At the B3LYP-D4/C-PCM level, the first transition state in the aqueous oxidation of the Si-Sn bond of SiH2(OH)-SnH3 (a cluster model of SiGeSn) by H2O2 (3 further explicit waters, etchant at 1 mol/L, multistep oxidation; at this point: Si-O forms, Si-Sn breaks and H transfer) shows a d(Si–Sn) for the bond to the leaving group of 2.721 Å, an imaginary-mode frequency ν_i (magnitude) of 520 1/cm, a forming Si–O bond distance of 1.946 Å and a ∠(incoming group···central atom–leaving group) of 174 °. According to scalar-relativistic r2SCAN, a single gas-phase pair of neutral Cl and Zr atoms (lowest electronic state found) has a HOMO level at 2 Å separation of -2.95 eV. According to rev-vdW-DF2//r2SCAN+rVV10, the etch step (*Ge)2(*SiF)GeF + H(g) → (*Ge)(*SiF)GeHF + *Ge• (H• breaking the Ge-Ge back bond) on Si0.5Ge0.5(100)-(2×1) with one F per dimer atom (1.22 nm² cell) (remark: not checked against measurements; its electronic state is in doubt; one random arrangement of the alloy) has a product energy with respect to the separated reactants of -1.30 eV and a reaction energy relative to the separated reactants, at the most favorable site found of -1.50 eV. At the DFT (PBEsol) level, the band of the umbrella of SiH3 bonded to O (one mode per cell) at the reacting site after the step O-H* + SiH3(NiPr2) → O-SiH3* + HNiPr2 on amorphous SiO2 with a surface OH density of 4.1 nm⁻² (1.5 nm² cell) (remark: not checked against measurements; one small patch, and a learned potential made the glass; the product may have lower forms) shows an IR intensity per cell with the field normal to the surface of 15 km/mol. According to r2SCAN+rVV10, the reaction H* + H* → H2(g) (recombinative desorption) at neighbouring atoms of two dimers in one row (Si-H and Si-H) on 2×1 H/Si(001) surface with one Sn atom dimerized with the first atom (2.36 nm² cell) has a ZPE correction to the barrier of -0.10 eV and a change in the reaction energy on including ZPE, with the products fully separated of -0.16 eV. At the B3LYP-D4/C-PCM level, the first intermediate in the aqueous cleavage of the Ge-Cl bond of Ge(OH)3-Cl by water (3 further explicit waters, in pure water, associative path; at this point: adduct) shows a d(Ge–Cl) for the bond to the leaving group of 2.359 Å. At the LAK + defect scattering theory level, Ti substituting for Si in cobalt monosilicide (CoSi) (P2_13, No. 198) (remark: not checked against measurements; only the initial slope, as a whole at.% may add far less) shows a residual resistivity per atomic percent in the dilute limit of 70.1 μΩ cm per at.%. According to HSE06-D3(BJ)//r2SCAN+rVV10, the reaction Ni* + 2 Cl* + 2 Hacac(g) → Ni vacancy + Ni(acac)2(g) + 2 HCl(g) at a top Ni atom (originally bonded to 5 Cl) on NiCl2(10-14) facet (1.44 nm² cell) (remark: r2SCAN+rVV10 missed its lab check on which materials etch; another spin state is close in energy) has a net reaction energy per atom removed of 3.00 eV. According to B2GP-PLYP-D3(BJ)//ωB97X-D3(BJ), the gas-phase ion-pair formation e⁻ + isoprene → CH2CHC(CH2)2⁺ (rearranged) + H⁻ + e⁻ (parent molecule: 2-methyl-1,3-butadiene) (remark: not checked against measurements) has a thermodynamic threshold (T = 0 K) of 11.18 eV. According to RPBE ΔSCF on r2SCAN+rVV10 geometries, a C atom (in C2H6N; bonded to 3 H and N; one of 2 alike) of reacted Sn(NMe2)4 (split into C6H18N3Sn (on Ir) and C2H6N (on Ir)) on bare Ir(111) surface (coverage 0.98 per nm²) (remark: its lab check passed, but had no case like this; other products may be lower) has a C 1s binding energy (referenced to the Fermi level, calibrated to one measured line) of 285.00 eV. At the HSE06 on r2SCAN+rVV10 geometries level, rock salt ZnO with Mg on 25% of the cation sites (stress-free, one quasi-random Zn36Mg12O48 cell) (remark: not checked against measurements) shows a valence-band maximum relative to that of the wurtzite phase, aligned at the anions of 0.16 eV and a CBO with respect to the wurtzite phase (anion-aligned, positive if higher than in wurtzite) of 0.55 eV. At the r2SCAN-D4/SMD//B3LYP-D4 level, the breaking of the Si-Ge bond in a cluster model of SiGe, SiH2(GeH3)-GeH3, on reaction with H3PO4 in the aqueous phase (3 further explicit waters, etchant at 1 mol/L, direct path with no adduct) (remark: this method missed its lab check; the change with temperature is unreliable; ωB97M-V's barriers for Ge and SiGe are far above those from measured etch rates) shows a log10 of the pseudo-first-order Eyring rate constant per bond in s⁻¹ at 80 °C and 1 mol/L etchant of -5.8 and a log10 of the pseudo-first-order Eyring rate constant per bond in s⁻¹ at 160 °C and 1 mol/L etchant of -4.2. According to r2SCAN-D4//ωB97X-D3(BJ), gaseous MoCp(CO)2 (name: dicarbonyl(cyclopentadienyl)molybdenum) (remark: not checked against measurements) has an E(neutral) − E(anion) with both at the neutral equilibrium geometry of 1.37 eV, an EA_adiab of 1.64 eV and a vertical detachment energy of the anion of 1.88 eV. At the DFT-LDA level, wurtzite GaN doped with 16.7% Gd on the cation sites (stress-free, one quasi-random Ga40Gd8N48 cell, uniform polarization reversal through the layered hexagonal structure) (remark: the same calculation in r2SCAN+rVV10 missed its lab check; real films switch at far lower fields) shows an E_c (intrinsic, max. path slope, forward) of 30.9 MV/cm and a backward-switching intrinsic E_c, from the steepest gradient of the energy–polarization path of 30.6 MV/cm. At the r2SCAN+rVV10 level, perovskite SrTiO3 with 1 Ga substituting for Ti and 1 H interstitial per 8 formula units (lowest arrangement found, stress-free, space group Pm) (remark: not checked against measurements; its symmetry isn't settled) shows an average distance from Sr to its bonded neighbors of 2.730 Å, a shortest Sr bond length of 2.573 Å, an effective co-ordination number of strontium of 11.2, a maximum Sr displacement from the ideal position of 0.13 Å, an average distance from Ti to its bonded neighbors of 1.948 Å and a shortest Ti bond length of 1.808 Å. At the PBEsol on r2SCAN geometries level, Te replacing N at the I_1 fault, (0001) plane, in gallium nitride (GaN) (P6_3mc, No. 186) (charge +1) (remark: not checked against measurements) shows a dopant segregation energy at the site closest to the fault plane, taken from the side of the polar fault with the lower dopant energy, negative values meaning segregation is favored of 0.018 eV and a minimum segregation energy over sites near the planar fault, for the side of the polar fault on which the defect has the lower energy, negative if bound to the fault of -0.035 eV. At the r2SCAN meta-GGA level, a Zn atom (bonded to 4 O; 3.40 Å from the defect) at an O vacancy holding one H (charge +1; as H on metal; the missing O was bonded to 2 In, 1 Ga and 1 Zn; nearest metals Ga at 2.0 Å, In at 2.0 Å, In at 2.5 Å, Zn at 2.8 Å and Zn at 3.5 Å) in underdense amorphous InGaZnO4 of density 4.75 g/cm³ (remark: not checked against measurements; a learned potential made the glass; without the cell's charged background, about 0.2 eV higher per unit of positive charge; with the core hole its sign may differ) shows an initial-state chemical shift of the Zn 1s binding energy from its mean in the defect-free film of -0.06 eV and an initial-state ΔBE(Zn 1s) vs. the same atom without the defect of 0.07 eV. At the HSE06-D3(BJ)//r2SCAN+rVV10 with a CCSD(T) cluster correction level, the etch step (*Si)(*SiH)2SiH + H2O(g) → (*SiH)2SiH(OH) + *SiH (H2O breaking the Si-Si back bond) on H/Si(110) at a coverage of one H on every top-layer Si atom (1.25 nm² cell) (remark: not checked against measurements) shows a binding energy of the reactant to the surface (negative if bound) of -0.12 eV and an energy of reaction (infinitely separated reactants to product) of -0.13 eV. At the rev-vdW-DF2 level, surface-bound AlCl on the mixed Al/Ni-terminated (110) plane of NiAl (0.94 nm² cell) (remark: not checked against measurements) shows an average adsorption energy per adsorbate at a coverage of 1.1 nm⁻² (negative if bound) of -2.33 eV, an average adsorption energy per adsorbate at a coverage of 6.4 nm⁻² (negative if bound) of -2.45 eV, an average adsorption energy per adsorbate at a coverage of 7.5 nm⁻² (negative if bound) of -2.46 eV, an average adsorption energy per adsorbate at a coverage of 8.5 nm⁻² (negative if bound) of -2.40 eV, an average adsorption energy per adsorbate at a coverage of 9.6 nm⁻² (negative if bound) of -2.27 eV and an average adsorption energy per adsorbate at a coverage of 10.7 nm⁻² (negative if bound) of -2.04 eV. At the HSE06 hybrid DFT level, Pca2_1 ZrO2:(Gd,Ce) with 6.25% Gd and 3.12% Ce on the cation sublattice and 1.56% charge-compensating V_O on the O sublattice (stress-free, one quasi-random Zr29Gd2CeO63 cell) shows an ε_r^S (static, mean) of 26.1, a long-axis (a) static dielectric constant, strain-clamped of 21.7, a static dielectric tensor component ε_22 at constant strain of 27.3 and a κ along the polar axis c (static, fixed strain) of 29.3. According to rev-vdW-DF2, an adsorbed rhodium cluster of 5 atoms on clean monoclinic HfO2(-111) (lowest form found, unreacted with the surface) (remark: the same calculation in r2SCAN+rVV10 missed its lab check) has an E_f/atom, referenced to the bulk metal of 1.92 eV, a binding energy per atom relative to free atoms (positive = bound) of 4.20 eV and a ΔE of fission into supported clusters of size 3 and 2 of 2.73 eV. At the DFT (PBEsol) level, a Si monovacancy in vanadium disilicide (VSi2) (P6_222, No. 180) (remark: the same calculation in r2SCAN missed its lab check on diffusion in compounds) shows an E_m in the basal plane of 0.58 eV, a basal-plane diffusion activation energy Q, E_f + E_m, stoichiometric composition at 300 °C of 2.80 eV, a migration energy along the c axis of 0.74 eV and a defect formation energy plus migration barrier along the c axis, stoichiometric crystal at 300 °C of 2.96 eV. At the r2SCAN+rVV10 level, polar orthorhombic ZrO2 (space group 29) with cation-site Y at 6.25% and compensating O vacancies on 1.56% of the O sublattice (clamped to the polar phase's (001) plane at +2% biaxial strain, in its own lowest orientation, one quasi-random Zr30Y2O63 cell) (remark: not checked against measurements) shows a relative energy (polar Pca2_1 film = 0) of -13.9 meV per formula unit. According to ωB97M-V//ωB97X-D3(BJ), the gas-phase dissociation W(CO)5(NH3)⁺ → W(CO)4(NH3)⁺ + CO (remark: not checked against measurements; far from the other functionals) has an energy of dissociation at 0 K of 1.61 eV. According to HSE06 on r2SCAN geometries, an In atom (bonded to 5 O; 3.66 Å from the defect) at an O vacancy holding two H (charge 0; as two H on metals; the missing O was bonded to 1 In and 3 Zn; nearest metals Zn at 2.1 Å, Zn at 2.1 Å, Zn at 2.3 Å, In at 2.3 Å and Zn at 3.2 Å) in a-InZnO (In:Zn = 1:3) (remark: such values missed their lab check, which had only other elements; a learned potential made the glass; the sign means little, as η is near 1) has a C_Q (e²qQ/h) of ¹¹⁵In of -176 MHz. According to ωB97M-V//ωB97X-D3(BJ), the gas-phase dissociation GaCl(NMe2)2 → Ga(NMe2)2 + Cl (remark: not checked against measurements) has a bond dissociation energy (BDE) at 0 K of 4.57 eV. At the HSE06 on r2SCAN+rVV10 geometries level, a vacuum-separated ZrO2 (111) slab containing 2 cation planes and constructed from the non-centrosymmetric orthorhombic structure (space group Pca2_1) (polar axis c, with 4 H2O taken up on each face per 46 Å² cell) (remark: this method missed its lab check; some molecules are loosely bound and turn easily; sensitive to the arrangement of H; the k-mesh can miss a band edge) shows a bulk-referenced ionization potential of the positively polarized surface of 6.49 eV and a bulk-referenced ionization potential of the negatively polarized surface of 6.87 eV. According to r2SCAN+rVV10, a vacuum-separated Hf0.5Zr0.5O2 (100) slab containing 3 cation layers and constructed from the monoclinic structure (space group P21/c) (Hf and Zr in alternate planes, bare) (remark: not checked against measurements; it may have no barrier to the lower form; only metastable) has an avg. cation Bader charge, cation layer no. 1 from higher-vacuum-level surface of 2.58 e, an avg. cation Bader charge, cation layer no. 2 from higher-vacuum-level surface of 2.65 e and an avg. cation Bader charge, cation layer no. 3 from higher-vacuum-level surface of 2.58 e. At the PBEsol on HSE06 geometries level, Mn on Ga's site in beta-Ga2O3 (C2/m) (charge +1, spin 3/2, on the Ga site with 6 O at a mean 2.00 Å, about Cs symmetry) shows a total spin population on the Ga atoms of 0.05 electrons, a total spin population on the Mn atoms of 2.72 electrons and a total spin population on the O atoms of 0.23 electrons. At the PBE0-D3(BJ)/SMD//B3LYP-D4 with no outer waters level, the aqueous conversion of [Zr(C3H3O4)(OH)(H2O)5]²⁺ (dodecahedral, singlet, ligand bound by 2 carboxyl O, protonated at carboxyl O) to [Zr(C3H3O4)(OH)(H2O)4]²⁺ (pentagonal bipyramidal, singlet, ligand bound by 2 carboxyl O, protonated at carboxyl O) (balanced by liquid water; ligand, in any protonation state: malonate) (remark: not checked against measurements) shows a standard-state Gibbs free energy change (25 °C) of -10.5 kJ/mol. According to HSE06 on r2SCAN geometries, an In atom (bonded to 6 O; 3.98 Å from the defect) at interstitial H (charge -1; as a hydroxyl; nearest metals Ga at 2.4 Å, In at 2.4 Å, Ga at 2.4 Å, In at 2.7 Å and Ga at 2.7 Å) in amorphous In-Ga oxide (In:Ga = 2:1) (remark: such values missed their lab check, which had only other elements; a learned potential made the glass; the structure isn't a minimum in HSE06; metals trap two of the electrons, and in HSE06 such forms are almost never as stable as charge +1) has a C_Q (e²qQ/h) of ¹¹⁵In of -90 MHz. According to r2SCAN meta-GGA, an In atom (bonded to 5 O; 3.93 Å from the defect) at an O vacancy (charge 0; the missing O was bonded to 4 In; nearest metals In at 1.6 Å, In at 1.8 Å, In at 2.2 Å, In at 2.5 Å and In at 3.6 Å) in In2O3 with an amorphous structure (remark: such values missed their lab check, which had only other elements; a learned potential made the glass) has a C_Q (e²qQ/h) of ¹¹⁵In of 318 MHz and a quadrupolar asymmetry of 0.78.